DFT results

α-quartz SiO₂(0001) slab at a geminal hydroxyl coverage of 9.7 OH/nm², etch step (*O)2SiF(OH) + HF(g) + NH3(g) → (*O)2SiF2 + H2O(g) + NH3(g) (HF replacing OH, with NH3 as the proton's relay), in-plane cell area of 1.44 nm² / RPBE//r²SCAN+rVV10 (remark: not checked against measurements; a lower adsorbed state, with the proton already passed, may exist; a proton is already shared or passed in the adsorbed state) / energy of co-adsorption of both molecules prior to reaction (exothermic negative) -0.60 eV
β-Si₃N₄(0001) with a mixed termination of 6.0 NH₂ nm⁻² and 6.0 NH nm⁻², etch step (*N)2(*NH)SiH + HF(g) + H2O(g) → (*N)2(*NH)SiF + H2(g) + H2O(g) (HF replacing H, with H2O as the proton's relay), in-plane cell area of 1.50 nm² / RPBE//r²SCAN+rVV10 (remark: not checked against measurements) / energy of co-adsorption of both molecules prior to reaction (exothermic negative) -0.58 eV / E_rxn (non-interacting products minus non-interacting reactants) -1.32 eV / adsorbed product complex energy with respect to the isolated reactants -1.42 eV / ΔE for desorbing both volatile reaction products 0.10 eV
(110)-oriented silicon in which every top surface atom carries one H atom, etch step (*Si)(*SiH)2SiH + H2O(g) + H2O(g) → (*Si)(*SiH)SiH(OH) + *SiH2 + H2O(g) (H2O breaking the Si-Si chain bond, with a second H2O as the proton's relay), in-plane cell area of 1.25 nm² / HSE06-D3(BJ)//r²SCAN+rVV10 with a ωB97M-V cluster correction (remark: not checked against measurements) / energy of co-adsorption of both molecules prior to reaction (exothermic negative) -0.49 eV / E_rxn (non-interacting products minus non-interacting reactants) 0.14 eV / adsorbed product complex energy with respect to the isolated reactants -0.18 eV / E_des of the gaseous product 0.33 eV